First-principles data

hexagonal Tb₃CuSiSe₇ in P6₃, Cu_Si / HSE (remark: 4f levels left out) / double acceptor level (−1/−2) above Ev: 0.75 eV / double acceptor level (−1/−2) below Ec: 1.60 eV / triple acceptor level (−2/−3) above Ev: 1.20 eV / triple acceptor level (−2/−3) below Ec: 1.15 eV
hexagonal caesium cadmium bromide in P6₃/mmc, Ba_Cs / r2SCAN+rVV10 with HSE06 band edges / no-phonon line energy for hole trapping by the defect in charge state 0: 3.21 eV / dFC (hole capture, initial charge state 0): 1.43 eV / mean energy of the phonons coupled to hole capture by a centre of charge 0: 12 meV / lower-bound estimate of the Huang–Rhys parameter S for hole trapping in charge state 0: 117.0 / crossing-point barrier for nonradiative multiphonon hole capture by the center in charge state 0: 0.55 eV / free-to-bound emission peak (radiative hole capture, initial q = 0): 1.78 eV
monoclinic hafnia in P2₁/c, S_O–Lu_Hf complex / HSE (remark: a level of Lu_Hf–S_O may be missing) / net spin moment at charge +3: 0 μB / net spin moment at charge +1: 0 μB / net spin moment at charge -1: 0 μB
Sc3P in Pnma, (100) surface, ending in Sc over Sc and, on the other side, ending in P over 2 Sc / r²SCAN / average surface energy of the two slab faces: 1.56 J/m² / isotropic part of the mean tensile surface stress: 1.2 N/m
tetragonal Sc₅Ir₄Si₁₀ in P4/mbm, (110) facet, outermost layer 2 Sc, subsurface 2 Si / r²SCAN / work function φ: 3.50 eV
cubic Y₂MnSe₄ in Fd-3m, (110) facet, outermost layer a half layer of YSe₂, subsurface YMnSe₂ / r2SCAN+rVV10 / occupied surface-state level above the bulk VBM: 0.93 eV / scalar surface stress ½ Tr f (positive if tensile): 0.2 N/m
C54 titanium disilicide in Fddd, diffusion of Ti-site Ge via Ti vacancies / r²SCAN / migration energy (Em) parallel to [1 0 -1]: 3.21 eV / upper-bound migration barrier for 3D percolation: 3.85 eV
orthorhombic zinc sulphate in Pnma, Cl_O, site 4c at 0.13 0.25 0.77 / HSE (remark: By its imaginary polar vibration the perfect crystal would distort at 0 K, and these numbers are for the undistorted form) / transition level (+1/−1) above Ev: 3.32 eV / transition level (+1/−1) below Ec: 2.91 eV